Computed values

quaternary Heusler VFeCoAl (#216) by AM05 -> density of states within about 0.2 eV of the Fermi level 0.878 states/eV per atom, mean Fermi velocity 1.639 10⁵ m/s, spin polarisation near the Fermi level 66.69 %, largest spin moment on one atom 0.521 μB
(110) fcc Au surface, 8.7 Å thick film by PBEsol+D3(BJ) -> density of states within about 0.2 eV of the Fermi level 0.322 states/eV per atom